DFT results

r2SCAN+U gives ClKO3Pu (Cmcm) a shortest Pu–O distance of 1.78 Å, a shortest K–O distance of 2.79 Å and a shortest Cl–O distance of 2.95 Å.
r2SCAN predicts that MnPt8 (I4/mmm) has a bulk modulus B0 of 251 GPa.
r2SCAN gives Ba4CdIn (P4/mmm) a shortest Ba–Cd distance of 3.63 Å and a shortest Ba–In distance of 3.64 Å.
r2SCAN+U predicts that Cl6InNpRb (P4_2nm) has a volume per atom of 37.5 Å^3/atom.
r2SCAN+U predicts that La2MgMnO6 (C2/m) has a conduction-band effective mass of 2.10 m0.
r2SCAN gives OPdSc4Sn (Cmcm) an electric field gradient Vzz at Sn of -4.53 ×10²¹ V/m², an electric field gradient asymmetry η at the tin nucleus of 0.17, an electric field gradient Vzz at O of 2.00 ×10²¹ V/m², an electric field gradient asymmetry η at the oxygen nucleus of 0.14, a magnitude of CQ(O) of 1.24 MHz and a frequency of the uppermost O NQR line of 0.370 MHz.
r2SCAN predicts that Cr2GaKO8 (C2/m) has a conduction-band effective mass of 3.80 m0.
r2SCAN gives AuC2Nb4Sn (P-6m2) a (ρλ)_max (worst transport axis) of 87.5 ×10⁻¹⁶ Ω m².
r2SCAN gives PtRh4SnZn2 (P4/mmm) a real part of the dielectric function at 633 nm of -4.7 and an ε″(633 nm) of 29.
r2SCAN with spin–orbit coupling predicts that chernovite (yttrium arsenate) has a valence-band spin splitting of 0.00 meV, a linear-in-k valence-band spin-splitting parameter of 0.00 eV Å, a spin splitting of the conduction band of 0.00 meV and a SOC-induced spin-splitting parameter α (conduction band) of 0.00 eV Å.
r2SCAN+U gives Cl6LiPbU (P-31c) an electric field gradient Vzz at Li of -0.018 ×10²¹ V/m², an electric field gradient asymmetry η at the lithium nucleus of 0.00, a magnitude of CQ(Li) of 0.018 MHz, a frequency of the uppermost Li NQR line of 0.009 MHz, an electric field gradient Vzz at Pb of -0.19 ×10²¹ V/m² and an electric field gradient asymmetry η at the lead nucleus of 0.00.
r2SCAN predicts that Sn-119 Moessbauer spectrometry of Ga2Mg4Sn3 (P-1) has an average isomer shift relative to CaSnO3 or SnO2 of 2.25 mm/s.
r2SCAN gives MoPd2Si3 (Pmc2_1) a (ρλ)_max (worst transport axis) of 48.8 ×10⁻¹⁶ Ω m².
r2SCAN+U gives CoF6Mg (P-31c) a shear elastic modulus of 39.0 GPa, an elastic modulus of 93.1 GPa, a Poisson ratio (ν) of 0.19, a ρ of 3.75 g/cm3, a bulk modulus −V(∂P/∂V) of 49.5 GPa and a universal elastic anisotropy index of 0.54.
r2SCAN gives Au5BaGa2 (Immm) a (ρλ)_max (worst transport axis) of 23.3 ×10⁻¹⁶ Ω m².
r2SCAN+rVV10 gives C6H20Cl4N4 (C2/m) an electric field gradient Vzz at N of 2.27 ×10²¹ V/m², an electric field gradient asymmetry η at the nitrogen nucleus of 0.09, a magnitude of CQ(N) of 1.12 MHz and a frequency of the uppermost N NQR line of 0.865 MHz.
r2SCAN gives Au7Cu5Sr (Imm2) an interband ε2 at 3 eV of 8.5 and an interband ε2 at 5 eV of 4.4.
HSE06 gives Dy3ErS8Tl4 (R-3m) (remark: 4f levels left out) a computed E_gap of 2.00 eV.
r2SCAN gives CuNb2Te4 (C2/m) an electric field gradient Vzz at Cu of 0.43 ×10²¹ V/m², an electric field gradient asymmetry η at the copper nucleus of 0.56, a magnitude of CQ(Cu) of 2.28 MHz, a frequency of the uppermost Cu NQR line of 1.20 MHz, an electric field gradient Vzz at Nb of -3.98 ×10²¹ V/m² and an electric field gradient asymmetry η at the niobium nucleus of 0.41.
r2SCAN+U predicts that RaPuO4(OH)·H2O (P-1) has a formation energy of -2.04 eV per atom.
r2SCAN gives Pt5B2 (C2/c) a shortest Pt–B distance of 2.12 Å.
r2SCAN shifted to the HSE06 gap gives AcH8KZn2 (P-3) a RI at 589 nm (polarization ⊥ c) of 1.98 and a n (E ∥ c, λ = 589 nm) of 1.91.
r2SCAN predicts that Hf3Ni2P4Pd2 (Pm) has a phosphorus 3p occupation number per atom of 3.8 and an occupied P 3p band center relative to the Fermi level of -4.74 eV.
r2SCAN gives B4CrTi (Immm) a bulk modulus B0 of 243 GPa.